{"compound": "β-silicon nitride", "system": "O interstitial defect (O(i)), ground-state structure at each charge state q", "method": "HSE06", "remark": "a doubtful state; not checked against measurements", "lowest principal value of the elastic dipole tensor for q = -2, E_F = E_VBM (positive = expansive) [eV]": -1.4, "intermediate principal value of the elastic dipole tensor (positive = expansive) for charge state -2, Fermi level at the VBM [eV]": 3.2, "P_max(q = -2, E_F = E_VBM), largest eigenvalue of the elastic dipole tensor (positive = expansion) [eV]": 16.0}
{"compound": "aqueous H2O2 oxidation, with HCl participating, of the Si–Ge bond in a cluster mimicking SiGe (Si(GeH3)(OH)2-GeH3)", "system": "extra explicit H2O: 3, etchant: 1 M and preassociated, oxidation: multistep", "method": "ωB97M-V/SMD//B3LYP-D4", "remark": "this method missed its lab check; ωB97M-V's barriers for Ge and SiGe are far above those from measured etch rates", "activation free energy at 25 °C (largest rise from the reactants or any earlier minimum) [kJ/mol]": 95.3, "log10 k (Eyring, per bond, k in s⁻¹, 25 °C, 1 M preassociated etchant)": -3.9}
{"compound": "amorphous InGaZnO4 (cooled at 3 K/ps)", "system": "Ga atom (bonded to 4 O; 3.85 Å from the defect) at an O vacancy (charge +2; the missing O was bonded to 2 Ga and 1 Zn; nearest metals Ga at 1.9 Å, Ga at 2.0 Å, Zn at 2.7 Å, Zn at 2.8 Å and Zn at 3.2 Å)", "method": "LAK on r2SCAN geometries", "remark": "such values missed their lab check; a learned potential made the glass", "⁷¹Ga C_Q [MHz]": -17.2}
{"compound": "TiSi(210) surface step from Si2H6* + Cl* to SiH3SiH2* + HCl* (reaction on the Si-terminated slab, bulk cell b < c < a)", "method": "optB88-vdW//rev-vdW-DF2", "remark": "the same calculation in rev-vdW-DF2 missed its lab check; an adsorbate has partly split; the barrier may be too low, as DFT didn't follow the whole path; the barrier may be far too high, as the path may not begin at the reactant's lowest pose", "ΔE‡ from the separately adsorbed reactants [eV]": 2.10}
{"compound": "α-cristobalite SiO2(101) with 4.9 single silanols per nm²", "system": "reaction O-H* + Ru(EtCp)(dmpd) → O-Ru(EtCp)* + Hdmpd (first ligand exchange; dmpd = 2,4-dimethylpentadienyl), 1.63 nm² cell", "method": "r2SCAN+rVV10", "Ru–O distance for the bond formed in the reaction, in the product [angstrom]": 1.93}
{"compound": "SiH2I adsorbed on Si-terminated CoSi2(111)", "method": "rev-vdW-DF2", "total net Bader charge summed over the adsorbate atoms [e]": -0.03, "work function shift on adsorption at 1 adsorbate per 1.12 nm² [eV]": 0.24, "ω_max of the adsorbate (harmonic) [cm-1]": 2096}
{"compound": "Sc-substituted m-phase Hf0.5Zr0.5O2 (P21/c) with a Sc cation fraction of 18.8% and a compensating O-vacancy fraction of 4.69%", "system": "0 GPa, Hf13Zr13Sc6O61 quasirandom supercell, single configuration", "method": "PBEsol", "remark": "not checked against measurements", "one third of the trace of the optical dielectric tensor": 4.98}
{"compound": "the reaction Ru(cymene)(chd)* + O* → Ru(cyclo[C(C(CH3)2)CHCHC(CH3)CHCH])(chd)* + OH* on Ru(10-11)", "system": "chd: 1,3-cyclohexadiene, cymene: p-cymene", "method": "harmonic transition-state theory on RPBE//rev-vdW-DF2", "log10 k_fwd (s⁻¹ per site, unit coverages) at 200 °C": -2.9, "log10 k_fwd (s⁻¹ per site, unit coverages) at 300 °C": -0.2, "log10 k_fwd (s⁻¹ per site, unit coverages) at 400 °C": 1.7, "lg(k_rev/s⁻¹) at 300 °C, site-normalised, unit coverages": -10.3}
{"compound": "adsorbed BH2Cl on Ni(111)", "method": "r2SCAN+rVV10//rev-vdW-DF2", "remark": "the same calculation in rev-vdW-DF2 missed its lab check", "ΔE_ads (negative for stable adsorption) [eV]": -2.26, "ΔE_f (vs. BH3(g), HCl(g), H2(g)) [eV]": -3.20}
{"compound": "gaseous SnF(NH2)3⁻", "system": "doublet, anion of: triamidofluorotin", "method": "ωB97X-D3(BJ)", "lowest Hirshfeld spin population of any NH2 ligand": 0.04, "highest Hirshfeld spin population of any NH2 group": 0.23}
{"compound": "amorphous In-Ga-O with In:Ga = 1:2", "system": "Ga atom (neighbours O at 1.82, 1.83 and 1.88 Å; nearest metal Ga at 3.03 Å; 1.87 Å from the defect) with the most spin in its sphere at an O vacancy (charge +1; the missing O was bonded to 2 In and 1 Ga; nearest metals Ga at 1.9 Å, In at 2.1 Å, In at 2.4 Å, Ga at 3.0 Å and Ga at 3.4 Å)", "method": "r2SCAN", "remark": "not checked against measurements; a learned potential made the glass; this method's Ga and In couplings were 30 to 70% too small in two measured radicals; the isotropic part lacks core polarization; this form is never the stable one in HSE06", "isotropic ⁶⁹Ga hyperfine interaction A_iso [MHz]": 955, "principal hyperfine parameter A_ii(⁶⁹Ga), smallest by absolute value [MHz]": 904, "⁶⁹Ga hyperfine tensor eigenvalue of second-largest magnitude [MHz]": 909, "principal ⁶⁹Ga HFCC (largest in magnitude) [MHz]": 1051}
{"compound": "Mo (110), bare", "system": "MoCl5 adsorbed on a full inhibitor layer of methanethiol (bound by MeSH → CH3S* + ½ H2; 7.8 per nm²), less one molecule per cell,, lateral cell area: 1.54 nm²", "method": "r2SCAN+rVV10", "remark": "not checked against measurements; the adsorbed precursor is ionized, so this holds only at about one per cell", "molecular adsorption energy (negative if bound) [eV]": -2.75}
{"compound": "gaseous nBuSH", "system": "name: 1-butanethiol", "method": "binary-encounter-Bethe (BEB) theory on Hartree-Fock orbitals with an ωB97M-V threshold", "remark": "not checked against measurements", "electron impact energy at maximum σ_ion [eV]": 72}
{"compound": "monoclinic arsenic selenide", "space_group": "P2_1/c", "system": "In incorporated on the As sublattice (In(As)), site 4e (3 × Se, mean bond length 2.42 Å)", "method": "r2SCAN+rVV10 with HSE06 band edges", "remark": "a further charge may be stable; a charge may not be stable; a lower state may be missing", "minimum stable charge state [e]": -2}
{"compound": "a-HfO2 slab with 6.7 surface OH per nm²", "system": "reaction O-[C6H11]* + HfCp(NMe2)3 → O-Hf(C5H5)(NMe2)2* + [C6H11]NMe2 (HfCp(NMe2)3 = (cyclopentadienyl)tris(dimethylamido)hafnium) at a full inhibitor layer of 3-hexyne (bound by hexyne + H* → C6H11*; 2.5 per nm²), less one molecule per cell,, lateral cell area: 1.19 nm²", "method": "HSE06-D3(BJ)//r2SCAN+rVV10", "remark": "not checked against measurements; one patch of a glass that a learned potential made", "reaction energy from the separated reactants to the adsorbed products [eV]": -1.93, "overall reaction energy, separated reactants to separated products [eV]": -1.24}
{"compound": "gas-phase reaction SnH2 → SnH + H", "method": "ωB97M-V//PBE0-D3(BJ)", "remark": "spin-orbit coupling is treated only roughly", "bond dissociation enthalpy at 298 K [kJ/mol]": 252.6, "reaction free energy at 298 K and 1 bar [kJ/mol]": 223, "reaction free energy at 500 K and 1 bar [kJ/mol]": 203, "reaction free energy at 700 K and 1 bar [kJ/mol]": 182}
{"compound": "Br-loss channel forming SiBr3SiBr2⁻ in DEA to gaseous Si2Br6", "system": "parent molecule: hexabromodisilane", "method": "PBE0-D3(BJ)//ωB97X-D3(BJ)", "remark": "not checked against measurements", "thermochemical onset at 0 K [eV]": 0.51}
{"compound": "amorphous In-Zn oxide (In:Zn = 1:2)", "system": "Zn atom (bonded to 4 O at 1.89 to 2.17 Å), defect-free, quenched sample 2", "method": "r2SCAN with semicore states", "remark": "such values missed their lab check; a learned potential made the glass", "electric quadrupole interaction constant C_Q(⁶⁷Zn) [MHz]": 26.9}
{"compound": "gas-phase reaction B(OMe)3 + H2O → B(OH)(OMe)2 + MeOH", "method": "transition-state theory on PBE0-D3(BJ)", "remark": "not checked against measurements; the barrier from the reactants' complex may be much higher", "log10(k′/s⁻¹), with k′ the pseudo-first-order rate constant at 100 Pa co-reactant and 200 °C": -7.0, "log10(k′/s⁻¹), with k′ the pseudo-first-order rate constant at 100 Pa co-reactant and 300 °C": -5.3, "log10(k′/s⁻¹), with k′ the pseudo-first-order rate constant at 100 Pa co-reactant and 400 °C": -4.1}
{"compound": "amorphous 5:1:3 indium-gallium-zinc oxide", "system": "O atom (bonded to 3 In and 1 Zn at 1.95 to 2.31 Å), defect-free, melt-quenched sample 2", "method": "LAK on r2SCAN geometries", "remark": "such values missed their lab check; a learned potential made the glass", "oxygen-17 quadrupolar coupling C_Q [MHz]": 1.67}
{"compound": "polar orthorhombic (Pca21) Hf0.5Zr0.5O2 with Y on 6.25% of the cation sites and compensating vacancies on 1.56% of the O sites", "system": "(001) film at +2% biaxial strain, one quasi-random Hf15Zr15Y2O63 cell, single domain, axis 1 the long one and 3 along the polarization as counted from fluorite", "method": "LDA", "remark": "not checked against measurements", "piezoelectric strain coefficient d33,f of a clamped thin film, normal to the film plane [pm/V]": -5.88}
{"compound": "gaseous LaH(vinyl)2", "system": "name: hydridodivinyllanthanum", "method": "PBE0-D3(BJ)//ωB97X-D3(BJ)", "remark": "not checked against measurements", "vertical ionization potential [eV]": 8.13, "adiabatic ionization energy (AIE) including structural rearrangement of the cation [eV]": 4.73, "vertical first electron affinity [eV]": 0.49, "adiabatic electron affinity E_ea [eV]": 0.57, "anion VDE [eV]": 0.67}
{"compound": "gas-phase dissociative electron attachment e⁻ + AlH2(nPr) → AlH2 + nPr⁻", "method": "ωB97M-V//ωB97X-D3(BJ)", "remark": "not checked against measurements", "thermochemical onset at 0 K [eV]": 3.42}
{"compound": "lutetium monosilicide", "space_group": "Cmcm", "system": "interstitial Si (Si(i))", "method": "r2SCAN", "remark": "not checked against measurements", "migration volume along b [Å3]": 9.9, "Vineyard attempt frequency along b [THz]": 4.3, "absolute value of the imaginary vibrational frequency of the transition state for the hop along b [THz]": 1.9}
{"compound": "aluminum nitride", "space_group": "P6_3mc", "system": "Bi solute atom at an N lattice site near the I1 SF on (0001), defect charge of 0", "method": "r2SCAN", "remark": "not checked against measurements", "segregation energy at the site closest to the fault plane (negative = bound) [eV]": -0.334, "change in fault energy per 1% of sites, estimated for a dilute random solid solution [mJ/m²]": 1.0}
{"compound": "bare Si(100), with buckled dimers (p(2×2)) versus dried amorphous SiO2, with strained, exposed Si and 1.4 free OH per nm²", "system": "initial uptake of Ge2H6 with no inhibitor, partial pressure of the precursor: 10 Pa", "method": "transition-state theory on HSE06-D3(BJ)//r2SCAN+rVV10 (no better than guessing on published processes)", "remark": "r2SCAN+rVV10 missed its lab check on sticking probabilities; first steps on ideal surfaces, not a film's selectivity; one patch of a glass that a learned potential made; the limits are for a further step that takes 1 s or no time; the slab has a lower form; this approach missed its lab check on selectivity", "log10[r_uptake(bare Si)/r_uptake(dried SiO2)] at 400 °C (lower bound)": 5.5, "log10[r_uptake(bare Si)/r_uptake(dried SiO2)] at 500 °C (lower bound)": 5.3, "log10[r_uptake(bare Si)/r_uptake(dried SiO2)] at 600 °C (lower bound)": 4.3, "upper bound on log₁₀[r_uptake(bare Si)/r_uptake(dried SiO2)] at T = 400 °C": 8.8, "upper bound on log₁₀[r_uptake(bare Si)/r_uptake(dried SiO2)] at T = 500 °C": 8.1, "upper bound on log₁₀[r_uptake(bare Si)/r_uptake(dried SiO2)] at T = 600 °C": 7.8}
{"compound": "the reaction Rh(CH2CHCH2)3(g) + AlCl3(g) + 3 H2(g) → RhAl(s) + 3 CH3CHCH2(g) + 3 HCl(g)", "method": "RPBE//rev-vdW-DF2", "remark": "this method missed its lab check, putting depositions too far uphill", "reaction energy without zero-point or thermal corrections [eV]": -1.62, "free energy change of the reaction at 200 °C, 1 bar of each gas [eV]": -2.55, "free energy change of the reaction at 300 °C, 1 bar of each gas [eV]": -2.80, "free energy change of the reaction at 400 °C, 1 bar of each gas [eV]": -3.03}
{"compound": "AbA/BcB/AbA/BaB/AbA-stacked 5-layer MoS2", "system": "bottom-up stacking notation, uppercase anions", "method": "rev-vdW-DF2 with spin-orbit coupling", "remark": "not checked against measurements", "E_CBM at wave vector 0.53 × ΓK w.r.t. the vacuum above the top surface [eV]": -4.594, "layer 1 contribution to the CBM (layers counted from the bottom) [%]": 6, "layer 2 contribution to the CBM (layers counted from the bottom) [%]": 14, "layer 3 contribution to the CBM (layers counted from the bottom) [%]": 36, "layer 4 contribution to the CBM (layers counted from the bottom) [%]": 30, "layer 5 contribution to the CBM (layers counted from the bottom) [%]": 14}
{"compound": "an N dangling bond (backed by two Si and one Ga) near the interface of Si3N4 on the polar faces of GaN", "system": "1.3 Å into the amorphous Si3N4 from interface 1, the Ga face, (0001), of GaN against Si3N4, total charge 0, reaction: N-H + H′2 → N-H′ + HH′", "method": "RPBE", "remark": "one path at one site in one model; an end point may not be fully relaxed; more than one step, with one saddle converged; the path dips below its end; not checked against measurements", "backward barrier [eV]": 1.23}
{"compound": "reaction Ti(CH3CH(CH3)O)(NH3)* → Ti(CH3CH(CH3)OH)(NH2)* on N/Ti-terminated TiN(100)", "method": "harmonic transition-state theory on RPBE//rev-vdW-DF2", "remark": "a reactant or product has no intact minimum", "log10 of the rate constant of the forward reaction in s⁻¹ at 200 °C": 1.8, "log10 of the rate constant of the forward reaction in s⁻¹ at 300 °C": 3.6, "log10 of the rate constant of the forward reaction in s⁻¹ at 400 °C": 4.9}
{"compound": "gas-phase dissociation RhCp(thf)⁻ (in loosely held pieces) → Rh(thf)⁻ (as loosely held pieces) + Cp", "system": "thf: tetrahydrofuran", "method": "ωB97M-V//ωB97X-D3(BJ)", "remark": "not checked against measurements; a ground state's spin is unsure", "dissociation energy at 0 K [eV]": 2.80}
{"compound": "gaseous WF5(OEt)", "system": "name: ethoxopentafluorotungsten", "method": "ωB97M-V//ωB97X-D3(BJ)", "remark": "the ion is at best metastable", "cation energy change on optimisation from the neutral molecule's geometry [eV]": -1.39}